According to r2SCAN meta-GGA, the MgRhSi<sub>2</sub> (010) surface (space group No. 63) (thickness t = 17.9 Å) has a density of states within about 0.2 eV of the Fermi level of 0.226 states/eV per atom.
At the mBEEF level, Si substituting for Al (site 2 of 3) in MnAl6 (space group Cmcm) (4.17% Si) shows a density of states within about 0.4 eV of the Fermi level of 0.291 states/eV per atom.
At the r2SCAN meta-GGA level, the Au<sub>2</sub>AgCuIn (11-20) surface (space group No. 160) (thickness t = 7.4 Å) shows a calculated band gap of 0.00 eV.
At the GGA-PBEsol level, MgRu<sub>2</sub>Ge<sub>2</sub> (space group No. 139) shows a bulk modulus of 140 GPa.
According to TASK, CaCdI<sub>4</sub> (space group No. 12) has a mean electron mass of 0.72 electron masses.
At the r2SCAN meta-GGA level, Ti incorporated on the Nb sublattice in β-diniobium carbide (space group No. 162) (1/18 substitution) shows a density of states within about 0.4 eV of the Fermi level of 0.489 states/eV per atom.
According to HSE12, the Y<sub>2</sub>PdGe (010) surface (space group No. 38) (thickness t = 5.8 Å) (remark: doubtful: it includes the strain energy of another functional's geometry) has a surface energy of 1.51 J/m².
In experiments on Cu2O (cuprite, Pn-3m), the work function is 4.84 eV (300 K, approximate). At the HSE06 hybrid DFT level, the cuprous oxide (101) surface (space group No. 96) (thickness t = 3.5 Å) shows a work function of 5.25 eV.
According to r2SCAN meta-GGA, Pd<sub>16</sub>AgAu (space group No. 12) has a volume of 15.2 Å³ per atom.
At the GGA-PBEsol level, CoNiZnGe (space group No. 216) shows an energy of formation of -0.21 eV per atom.
At the r²SCAN+SOC level, Si substituting for Ga in PtAuGa2 (space group P-3m1) (16.7% Si) shows a density of states within about 0.4 eV of the Fermi level of 0.384 states/eV per atom.
According to HSE06 hybrid DFT, the RbAgH<sub>2</sub>Br<sub>4</sub> (010) surface (space group No. 23) (thickness t = 4.0 Å) has a calculated smallest direct gap of 4.814 eV.
According to optB86b-vdW, the HfTaGe (001) surface (space group No. 129) (thickness t = 22.2 Å) has a work function of 3.24 eV.
At the r²SCAN+rVV10 level, the cotunnite-type manganese(II) fluoride (010) surface (space group No. 62) (thickness t = 10.5 Å) (remark: not the ground state) shows an electron affinity of 3.29 eV.
According to r2SCAN meta-GGA, the Ag<sub>5</sub>Cu<sub>3</sub> (100) surface (space group No. 107) (thickness t = 9.9 Å) has a density of states within about 0.2 eV of the Fermi level of 0.286 states/eV per atom.
According to r2SCAN meta-GGA, ZrPd<sub>14</sub>Bi (space group No. 123) has a density of states within about 0.4 eV of the Fermi level of 0.937 states/eV per atom.
According to PET-MAD-S 1.6 (machine-learned potential), a neutral As-on-Sb antisite defect (next to 4 In) in InAlAsSb (space group No. 156) (32-atom host supercell, chemical potentials taken from the elemental phases) has a defect formation energy of -0.41 eV.
According to r2SCAN meta-GGA, S incorporated on the O sublattice in anti-CdI2-type dititanium oxide (1/9 substitution) has a substitution energy of 4.02 eV.
According to HSE06 hybrid DFT, a neutral vacant Ni site (4-fold site) in CuNi<sub>5</sub>Te<sub>8</sub> (space group No. 119) (28-atom supercell) has a density of states within about 0.4 eV of the Fermi level of 0.473 states/eV per atom.
According to rev-vdW-DF2, Al3Sc6InGa2N12 (space group P-1) (remark: doubtful: the cell isn't fully relaxed) has a hole mass (harmonic mean over directions) of 0.644 m_e and an energy of mixing from AlSc2InN4 and AlSc2GaN4 in the P2/m structure of 6.267 meV/atom.
According to GGA-PBEsol, a neutral Ag-on-In antisite in AuAg6In2 (space group C2/m) (36-atom cell, from the pure elements) has a defect formation energy of 0.32 eV.
According to HSE06 hybrid DFT, SrCaSnO<sub>4</sub> (space group No. 63) has a density of 5.152 g/cm³, a mean distance to the nearest neighbour of 2.104 Å, a lattice constant a of 5.704 Å, a lattice constant b of 12.30 Å, a lattice constant c of 5.704 Å and a mean distance from Sr to its nearest neighbour of 2.335 Å.
At the optPBE-vdW level, an isolated sheet of niobium tetrafluoride (space group No. 139) (2-layer slab) (remark: doubtful: the average over energy may be far from the value at the Fermi level itself, and can even change the other way) shows a density of states within about 0.2 eV of the Fermi level of 0.522 states/eV per atom.
At the r2SCAN meta-GGA level, the BaOsF<sub>6</sub> (11-20) surface (space group No. 166) (thickness t = 7.5 Å) shows a largest spin moment on one atom of 1.185 μB.
At the DFT-LDA level, the Heusler UNi<sub>2</sub>In (110) surface (thickness t = 9.0 Å) shows a net moment of 0.35 μB per atom.
According to BEEF-vdW, the HfNbSn (001) surface (space group No. 139) (thickness t = 15.2 Å) has a work function of 3.90 eV.
According to r2SCAN meta-GGA, the Pt<sub>5</sub>Cu (110) surface (space group No. 12) (thickness t = 10.7 Å) has a surface energy of 1.94 J/m².
According to r²SCAN+rVV10, CaCoNi<sub>2</sub>Ga<sub>4</sub> (space group No. 166) has a volume of 15.4 Å³ per atom.
At the HSE06 hybrid DFT level, Al<sub>5</sub>P<sub>2</sub>AsSb<sub>2</sub> (space group No. 44) shows a calculated widest gap near the Fermi level of 1.318 eV and a calculated gap between filled and empty levels of 1.318 eV.
According to r2SCAN meta-GGA, a neutral C-on-N antisite defect (site 2 of 3) in Hf<sub>5</sub>ZrC<sub>3</sub>N<sub>3</sub> (space group No. 156) (36-atom host supercell, chemical potentials taken from the elemental phases) has a defect formation energy of 1.27 eV.
According to GGA-PBEsol, LiSrMgSiN3 (space group C2/m) has a volume of 12.3 Å³ per atom.
At the PET-MAD-S 1.6 (machine-learned potential) level, the Hg<sub>2</sub>SiTe<sub>4</sub> (101) surface (space group No. 121) (thickness t = 11.1 Å) shows a surface energy of 0.16 J/m².